We ran GGA-PBEsol on W2C in P-31m (-1% biaxial strain in the (11-20) plane) and found that its cell volume per atom is 12.2 Å³ per atom.